DFT results

tetragonal Co8WTiTa2 (P-4m2), under an applied pressure of 2 GPa | LAK | mean density of states in a window of roughly ±0.4 eV centred on E_F: 0.959 states/eV per atom | electron spin polarization in an energy window around E_F: -11.43 % | largest atomic spin magnetic moment: 1.769 μ_B